r2SCAN+rVV10 gives the reaction B-C + H2O → B-OH + H-C of one molecule with one B-C bond in H-containing amorphous SiBCN (8 at.% H, simulated as Si<sub>28</sub>B<sub>24</sub>N<sub>54</sub>C<sub>8</sub>H<sub>10</sub>) (at one 1.59 Å bond picked for a low transition state, with the attacked B bonded to 2 N and 1 C, and the leaving C to 3 B and 1 Si at angles of 99°, 116° and 126° to the bond, at the transition state) (remark: the glass is a bond-switching model) an imaginary normal-mode frequency with the remainder of the glass matrix immobilized of 1312 1/cm, a d(B–C) between the attacked and leaving atoms of 1.86 angstrom, an interatomic distance from the attacked B center to the O of the reacting molecule of 1.56 angstrom, a distance between the attacking molecule's oxygen and the transferring hydrogen of 1.19 angstrom and a C(leaving)–H(transferred) distance of 1.43 angstrom.
DFT-HSE06 predicts that interstitial Y in diamond cubic Si (space group Fd-3m) (charge +2, spin 1/2, about C3v symmetry, nucleus: Si with 4 Si at 2.35 to 2.36 Å, 4.55 Å from the atom with the most spin, mean of 3 alike) (remark: the isotropic part lacks core polarization) has an isotropic HFCC of ²⁹Si of -21.2 MHz and an axial component b of the ²⁹Si hyperfine tensor (A∥ = a + 2b) of -0.33 MHz.